The reaction O-H* + Si2Cl6 → O-Si(SiCl3)Cl2* + HCl (first ligand exchange; SiCl3 = trichlorosilyl) on OH-covered a-Al2O3 with 7.2 OH nm⁻² (1.11 nm² surface cell) was studied in r2SCAN+rVV10 (remark: not checked against measurements; one patch of a glass that a learned potential made; other bonds change too), where its precursor-state adsorption energy before reaction (negative = bound) equals -1.35 eV, its net reaction energy including product desorption, from separated reactants to separated products equals -1.28 eV, its reaction energy from separated reactants to adsorbed products, before desorption equals -1.72 eV and its energy of desorption of the gaseous product equals 0.45 eV. Within rev-vdW-DF2//r2SCAN+rVV10, the reaction Si4H10(g) → Si2H5* + Si2H5* (dissociative adsorption; the two halves go to facing atoms of two dimer rows) at whichever two nearby dimer atoms give the lowest path (bare Ge and bare Ge) on 2×1-reconstructed clean Ge(001) (2.56 nm² surface cell) (remark: not checked against measurements) is found to have a precursor-state adsorption energy before reaction (negative = bound) of -0.74 eV, a product energy referenced to the separated reactants of -1.47 eV and an E_rxn at the most stable site found (product vs. separated reactants) of -1.67 eV. Within rev-vdW-DF2//r2SCAN+rVV10, the etch step (*O)SiF3 + H2O(g) → *OH + SiF3(OH)(g) (H2O breaking the last Si-O back bond; once the site has reacted with 1 HF) on α-quartz SiO2(0001) with 9.7 F per nm² (1.44 nm² cell) (remark: not checked against measurements) is found to have an adsorption energy of the pre-reaction complex (negative if exothermic) of -0.28 eV, a reaction energy ΔEr (free reactants → free products) of 0.14 eV, a reaction energy from separated reactants to adsorbed products of -0.34 eV and a desorption energy E_des of the volatile product of 0.47 eV. Within rev-vdW-DF2//r2SCAN+rVV10, the etch step (*N)2SiF2 + CHF3(g) → (*N)SiF3 + *N(CHF2) (CHF3 breaking the Si-N back bond; once the site has reacted with 1 HF; the site also has a dative bond to *NH2) on β-phase Si3N4 (0001) surface functionalized with NH2 at 6.0 groups/nm² and NH at 6.0 groups/nm² (1.50 nm² surface cell) (remark: not checked against measurements) is found to have an adsorption energy of the pre-reaction complex (negative if exothermic) of -0.44 eV and a relative energy of the product (separated reactants = 0) of 0.21 eV. The reaction Si-H* + InMe3 → Si-InMe2* + CH4 (ligand exchange on a hydrogen-ended surface) on H-terminated Si(110) (one H per surface Si atom) (1.25 nm² supercell) was studied in HSE06-D3(BJ)//r2SCAN+rVV10 with a CCSD(T) cluster correction (remark: not checked against measurements), where its energy of adsorption of the unreacted species (exothermic taken as negative) equals -0.53 eV, its reaction energy after byproduct desorption, relative to the separated reactants equals -1.24 eV, its reaction energy from isolated reactants to adsorbed products (before desorption) equals -1.36 eV and its volatile by-product desorption energy equals 0.12 eV.